Relaxed structures from a DFT study of the reaction C3H9OSi* + H* → C3H10OSi at a full inhibitor layer of (dimethylamino)trimethylsilane (bound by SiMe3(NMe2) + H* → SiC3H9* + C2H7N; 2.8 per nm²) on wurtzite CoO(0001) with 5.7 bridging OH per nm² (a model of cobalt's native oxide)

They can include metastable forms and reference structures, such as a clean host or a free molecule. Learned potentials proposed many of the starting structures, and made any amorphous part.

A slab (C9Co48H38O55Si3), relaxed in r2SCAN+rVV10 with the first 40 atoms held:
153
Lattice="12.7368 0 0 -6.3684 11.0304 0 0 0 27.5" pbc="T T F"
H 1.754 0.906 6
H 8.122 0.905 6.001
H 0.161 3.662 6
H 6.529 3.664 6.001
H -1.429 6.42 6.001
H 4.937 6.42 6
H -3.023 9.176 6.001
H 3.343 9.177 6.001
O 1.616 0.841 6.953
O 7.983 0.842 6.953
O 4.662 0.851 7.036
O 11.029 0.853 7.035
O 0.023 3.599 6.952
O 3.07 3.609 7.035
O 6.391 3.6 6.953
O 9.437 3.61 7.036
O -1.568 6.356 6.953
O 1.477 6.366 7.035
O 4.799 6.357 6.953
O 7.845 6.368 7.035
O -3.161 9.113 6.953
O -0.115 9.124 7.035
O 3.206 9.114 6.953
O 6.253 9.125 7.036
Co -0.131 1.685 7.573
Co 6.237 1.686 7.574
Co -1.722 4.443 7.574
Co 4.645 4.444 7.574
Co -3.314 7.199 7.574
Co 3.053 7.201 7.574
Co -4.906 9.958 7.574
Co 1.461 9.959 7.574
Co 3.227 1.888 7.74
Co 9.595 1.89 7.74
Co 1.635 4.645 7.739
Co 8.002 4.647 7.74
Co 0.044 7.403 7.741
Co 6.411 7.405 7.739
Co -1.549 10.16 7.74
Co 4.818 10.162 7.739
O -0.074 1.817 9.522
O 6.3 1.865 9.526
O -1.632 4.608 9.505
O 4.709 4.6 9.506
O -3.269 7.322 9.535
O 3.14 7.342 9.529
O -4.787 10.118 9.494
O 1.535 10.132 9.512
O 3.216 1.841 9.692
O 9.591 1.836 9.699
O 7.993 4.618 9.719
O 1.571 4.651 9.692
O 6.391 7.346 9.707
O 0.042 7.385 9.707
O 4.78 10.124 9.689
O -1.569 10.15 9.7
Co 1.55 0.928 10.112
Co 7.914 0.946 10.126
Co -0.048 3.666 10.133
Co 6.32 3.708 10.124
Co -1.619 6.458 10.113
Co -3.203 9.182 10.127
Co 3.13 9.196 10.142
Co 4.729 6.442 10.173
Co 3.137 3.689 10.304
Co 6.39 9.22 10.318
Co 4.786 0.944 10.434
Co 11.15 0.909 10.446
Co 9.592 3.677 10.364
Co 0.01 9.228 10.403
Co 7.95 6.446 10.462
Co 1.614 6.475 10.462
O 1.558 0.875 12.026
O 7.855 0.982 12.045
O -0.056 3.588 12.049
O -1.613 6.392 12.034
O -3.195 9.098 12.044
O 6.309 3.772 12.088
O 4.797 6.274 12.106
O 3.039 9.162 12.052
O 6.461 9.265 12.249
O 3.028 3.61 12.303
O 9.641 3.628 12.339
O 11.125 0.844 12.432
O 4.765 0.953 12.421
O 1.643 6.453 12.441
O -0.02 9.227 12.37
Co 4.624 4.473 12.475
O 7.893 6.417 12.522
Co 0.024 1.8 12.748
Co -4.672 10.14 12.719
Co 1.589 10.215 12.736
Co 6.375 1.947 12.784
Co -1.512 4.632 12.754
Co -3.132 7.325 12.771
Co 7.955 4.495 12.865
Co 3.326 7.423 12.875
Co -0.097 7.314 13.018
Co 6.182 7.445 12.961
Co 4.644 9.93 13.034
Co -1.737 10.055 13.041
Co 9.427 1.737 13.072
Co 3.013 1.753 13.055
Co 1.38 4.554 13.064
O 4.723 8.206 13.95
O 1.381 2.638 14.075
O 7.765 2.812 14.066
O -1.743 8.15 14.065
O -0.226 5.387 14.189
O -3.393 10.885 14.178
O 2.823 10.981 14.168
H 1.275 2.51 15.02
H 7.678 2.771 15.022
H -1.814 8.037 15.016
H -4.091 8.042 15.229
H -0.97 2.601 15.302
H 0.784 8.907 15.262
H 2.377 8.118 15.353
H 7.13 8.923 15.424
H 10.307 3.558 15.556
Si -3.685 10.465 15.745
Si 2.611 10.545 15.739
Si -0.439 5.011 15.778
C -4.587 8.823 15.814
C 1.738 8.886 15.804
C -1.403 3.403 15.908
H 0.644 0.819 16.062
H 6.987 0.972 16.072
H 1.922 4.233 16.134
H 4.857 9.633 16.147
H -2.441 6.433 16.241
H -1.291 9.833 16.185
H 11.168 0.333 16.548
C 1.584 0.686 16.603
C 7.917 0.789 16.619
C 1.226 4.916 16.627
H 1.692 5.906 16.619
C 4.254 10.419 16.61
H 2.075 1.657 16.723
H 8.456 1.735 16.73
C -1.449 6.303 16.685
H -0.94 7.271 16.718
C -2.067 10.418 16.687
H 4.692 0.402 16.802
H -4.673 8.461 16.844
H 1.526 8.585 16.835
H -1.461 3.046 16.941
H 1.324 0.332 17.605
H 7.644 0.454 17.623
H 1.129 4.605 17.671
H -1.603 5.991 17.722
H -2.198 10.005 17.691
H 4.13 10.178 17.67
